SrYAuSe3 (strontium yttrium gold selenide) (#63) by r²SCAN -> mean electron mass 0.23 m_e
Li-Ir-Al compound Li5Ir6Al (#71) by PET-OMat-S (machine-learned potential) -> volume 12.4 Å³/atom
Zn6S5Se (P31m) by r²SCAN -> density 4.357 g/cm³, mean distance to the nearest neighbour 2.341 Å, lattice constant a 6.645 Å, lattice constant c 6.295 Å, mean distance from the Zn site to its 4 nearest neighbours 2.354 Å
Fe-Sn-Al compound Fe7SnAl4 (#164), fixed Fe7GaAl4 cell by HSE06 -> net moment 1.52 μB/atom
Ba-Rh-Zn compound Ba2Rh2Zn (#166) by GGA-PBEsol -> calculated band gap 0.00 eV
CoIr4Fe3 (I4/mmm) by GGA-PBEsol -> density 16.71 g/cm³, mean distance to the nearest neighbour 2.575 Å, lattice constant a 3.729 Å, lattice constant c 14.23 Å, mean distance from the Ir site to its 12 nearest neighbours 2.597 Å
HfVMo2N4 (P3m1), +0.5% biaxial strain in the (0001) plane by GGA-PBEsol -> energy relative to the unstrained cell 0.906 meV/atom, mean in-plane stress, positive in tension 3.032 GPa
CaZnGe (P63/mmc) by HSE06 -> elastic constant C33 64.31 GPa, elastic constant C44 37.78 GPa, Poisson's ratio (Hill average) 0.172, longitudinal speed of sound in a polycrystal 5.007 km/s, transverse speed of sound in a polycrystal 3.150 km/s, elastic Debye temperature 368.3 K
Ti-Ta-Cu-Pt compound TiTaCu5Pt (#25) by r²SCAN -> lattice constant a 2.675 Å, lattice constant b 4.397 Å, lattice constant c 9.246 Å, density 11.33 g/cm³, mean distance to the nearest neighbour 2.629 Å, shortest distance from Ta to its first shell of neighbours 2.664 Å
ordered In0.2Ga0.8P0.4As0.6 (#44), (001) biaxial strain, ε = -1.5% by GGA-PBEsol -> mean electron mass 0.05 m_e
CdBa2Se2F2 (#115) by r²SCAN -> volume 25.1 Å³/atom
PbMgSe2 (lead magnesium selenide) (#59), shear strain of +1.5% between the [010] and [100] directions by LDA -> calculated band gap 0.79 eV
Nb4P5 (I4/m) by MACE-MPA-0 (machine-learned potential) -> shear modulus (Hill average) 70.90 GPa, Young's modulus (Hill average) 176.7 GPa, elastic constant C11 238.2 GPa, elastic constant C12 50.99 GPa, elastic constant C13 35.37 GPa, elastic constant C33 331.0 GPa
Al2SbP (I-42d) by HSE06 -> lattice constant a 10.00 Å, lattice constant c 8.249 Å, density 3.328 g/cm³, mean distance to the nearest neighbour 2.453 Å, shortest distance from Al to its first shell of neighbours 2.399 Å, longest distance from Al to its first shell of neighbours 2.624 Å
SnZrSSe3 (#8) by v2-sregTM -> density of states within about 0.2 eV of the Fermi level 0.175 states/eV per atom
Pt-Pd compound Pt7Pd (#225), (001) biaxial strain, ε = +1.5% by TM -> volume 15.1 Å³/atom
Mg2GdCu (I4/mmm) by GGA-PBEsol -> net moment 0.00 μB/atom
Bi2CN2O2 (#164) by GGA-PBEsol -> lowest optical phonon at the zone centre (negative if imaginary) 64.85 cm⁻¹
CBr4N2S3 (#33), pressure: 3 GPa by r²SCAN+D3(BJ) -> longest distance from Br to its first shell of neighbours 2.655 Å, change in volume -13.60 %
PbCdF4 (lead cadmium fluoride) (#123), pressure: 20 GPa by rSCAN -> calculated band gap 3.56 eV
CuYGeS3 (#11), fixed YCuSnS3 cell by HSE06 -> mean distance to the nearest neighbour 2.437 Å, mean distance from the Ge site to its 3 nearest neighbours 2.480 Å
TiMo2Se2Te4 (P3m1) by LDA (remark: doubtful: it includes the strain energy of another functional's geometry) -> energy of formation -0.48 eV/atom
TiAlCr2N4 (titanium aluminum chromium nitride) (#25), pressure: 4.5 GPa by r²SCAN -> volume 8.8 Å³/atom
Pd-Au-Ga compound Pd3Au2Ga2 (#12), under uniaxial strain of -2% in the [001] direction by HSE12s -> calculated band gap 0.00 eV